[RPBE on r2SCAN geometries] H/Si(111) (initially one H atop each surface Si) with 3.5 × 10¹⁴ cm⁻² of added HCl, recoil ejection of Cl from the surface, primary knock-on atom Cl in the topmost position, 1 Cl–Si bond to the slab, directed along the normal toward vacuum, 1.15 nm² cell, 0 K (remark: the same calculation in r2SCAN missed its lab check on differences between elements' cohesive energies): frozen-atom removal energy (to take neutral Cl far away with every atom frozen) = 4.07 eV
[r2SCAN+rVV10 on r2SCAN geometries] tungsten (110) with 0.5 monolayer of adsorbed oxygen in threefold hollow sites, forming a (2×1) superstructure, recoil ejection of WO from the surface, kick along the outward normal to the group WO as a whole with ligands that it shared with its neighbours, which has 10 W-W and 2 O-W bonds to the surface and whose W lies 1.20 Å below the highest atom, 1.13 nm² cell at 0 K (remark: the same calculation in r2SCAN missed its lab check on differences between elements' cohesive energies): frozen-atom removal energy (to take neutral WO far away with every atom frozen) = 12.51 eV
[PBEsol on r2SCAN geometries] aluminum (110) (clean starting surface, added fluorine coverage 8.9 nm⁻²), recoil ejection of AlF from the surface, kick along the outward normal to the group AlF as a whole, which has 4 Al-F and 1 Al-Al bonds to the surface and whose Al lies 1.43 Å below the highest atom, 0.90 nm² cell at 0 K (remark: the same calculation in r2SCAN missed its lab check on differences between elements' cohesive energies): frozen-atom removal energy (to take neutral AlF far away with every atom frozen) = 7.80 eV
[r2SCAN+rVV10 on r2SCAN geometries] chlorinated monoclinic HfO2(-111) with 2.3 terminal and 6.9 bridging Cl per nm², recoil ejection of O from the surface, PKA: O, 3 O-Hf bonds to the surface, depth 2.20 Å below the highest atom, polar angle 50° from the outward normal, random unblocked azimuth, 1.31 nm² cell, 0 K (remark: not checked against measurements): frozen-atom removal energy (to take neutral O far away with every atom frozen) = 9.35 eV
[r2SCAN+rVV10 on r2SCAN geometries] bare p(2×2) buckled-dimer (100) surface of germanium modified by adding 0.8 HF per square nanometer, recoil ejection of F from the surface, primary knock-on atom F in the topmost position, 1 F–Ge bond to the slab, directed along the normal toward vacuum, 1.28 nm² cell, 0 K (remark: the same calculation in r2SCAN missed its lab check on differences between elements' cohesive energies): frozen-atom removal energy (to take neutral F far away with every atom frozen) = 4.90 eV
[HSE06 on r2SCAN geometries] 2×1 reconstructed Si0.5Ge0.5(100) surface, each dimer atom bearing one H, with Cl substituted for H at a density of 1.6 per square nanometre, recoil ejection of SiCl from the surface, entire SiCl fragment knocked perpendicularly away from the surface, initially held by 3 Si–Ge bonds with its Si atom 1.94 Å lower than the highest atom, lateral cell area 1.22 nm², 0 K (remark: not checked against measurements): frozen-atom removal energy (to take neutral SiCl far away with every atom frozen) = 5.92 eV
[HSE06 on r2SCAN geometries] fluorinated (-111)-oriented surface of monoclinic-phase ZrO2 with fluorine at 18.0 atoms per square nanometre, recoil ejection of O from the surface, PKA: O, 3 O-Zr bonds to the surface, depth 1.89 Å below the highest atom, polar angle 25° from the outward normal, random unblocked azimuth, 1.33 nm² cell, 0 K (remark: not checked against measurements): frozen-atom removal energy (to take neutral O far away with every atom frozen) = 9.22 eV
[PBEsol on r2SCAN geometries] rearranged amorphous Al2O3 with F, recoil ejection of O from the surface, outward normal impulse on the oxygen atom, bound to the surface via 2 aluminum neighbors and recessed 2.28 Å from the highest atom, 1.11 nm² simulation cell at 0 K (remark: not checked against measurements; a learned potential made the glass): frozen-atom removal energy (to take neutral O far away with every atom frozen) = 9.31 eV
[r²SCAN] reconstructed amorphous InGaZnO4 with OH, then OH replaced by Br at 6.9 per nm², recoil ejection of ZnBr from the surface, kick along the outward normal to the group ZnBr as a whole with ligands that it shared with its neighbours, which has 2 Zn-O, 1 Zn-Br, 1 Br-In and 1 Br-Zn bonds to the surface and whose Zn lies 1.66 Å below the highest atom, 1.16 nm² cell at 0 K (remark: not checked against measurements; a learned potential made the glass): frozen-atom removal energy (to take neutral ZnBr far away with every atom frozen) = 6.37 eV
[PBEsol on r2SCAN geometries] copper (110) (clean starting surface, added sulfur coverage 5.6 nm⁻²), recoil ejection of S from the surface, outermost S atom with 5 S-Cu bonds to the surface, recoil along the outward surface normal, 0.72 nm² cell, 0 K (remark: the same calculation in r2SCAN missed its lab check on differences between elements' cohesive energies): frozen-atom removal energy (to take neutral S far away with every atom frozen) = 5.44 eV
[r²SCAN] rearranged form of fluorinated β-Ga2O3(010), with terminal F and bridging F, recoil ejection of F from the surface, F on top of the slab with 1 F-Ga bond to the surface, kicked 25° off the outward normal along a random unobstructed azimuth, 1.37 nm² lateral cell, 0 K (remark: not checked against measurements): frozen-atom removal energy (to take neutral F far away with every atom frozen) = 5.16 eV